Simulation summary

Ni3AuIn2 (space group I4mm), (100) surface, 5.8 Å film by PBEsol → work function 4.61 eV